| Compound | Space group | Case | Theory | Remark | Result |
|---|---|---|---|---|---|
| LaReIrSi2 | I-4m2 | - | DFT-r2SCAN | - | volume 18.1 Å³ per atom |
| NaGeSiN3 | Cc | - | r²SCAN+rVV10 | - | formation energy -0.69 eV per atom |
| PdY | Pnma, No. 62 | (102) surface plane | DFT-r2SCAN | - | surface energy 1.21 J/m² |
| SiWY | P4/nmm, No. 129 | - | DFT-r2SCAN | the magnetic order is undecided | largest atomic moment 0.13 μB; magnetisation 0.07 T; size of the spin polarisation at Fermi level 41 % |